Simulation summary

formula & system & theory & remark & result \\
\hline
alpha-aluminum(III) oxide & substitutional vanadium on the Al site, charge +2, atom: Al with 6 O at 1.81 to 2.09 Å, 2.9 Å from the defect & r2SCAN & - & Al Bader charge q (ground state) 2.51 e; Bader charge difference Δq of Al (defective minus pristine crystal) 0.00 e \\
bare (10$\bar{1}$0) face of AlN & surface Al atom (bonded to 3 N, and to F of the adsorbate; level with the adsorbate-free surface's top heavy atom; Al-N 1.81 to 1.90 Å, Al-adsorbate F 1.82 Å; one of 2 alike) beside intact adsorbed WF6, surface coverage 1.08 nm⁻² & r²SCAN on r²SCAN+rVV10 geometries & partly dissociated, with a bond stretched by over 18%; at best metastable, as a reacted form is lower & ground-state QTAIM charge of Al 2.42 e; Bader charge on Al in the core-hole state, including the charge of the hole 2.73 e; initial-state Al 2p3/2 CLS range over like atoms (max − min) 0.22 eV \\
bare (110) face of NiAl & surface Al atom (bonded to 6 Ni and 3 Al, and to O of the adsorbate; 0.2 Å above the adsorbate-free surface's top heavy atom) beside intact adsorbed N2O, surface coverage 1.08 nm⁻² & r²SCAN on r²SCAN+rVV10 geometries & at best metastable, as a reacted form is lower & ground-state QTAIM charge of Al 1.88 e; Bader charge on Al in the core-hole state, including the charge of the hole 0.64 e \\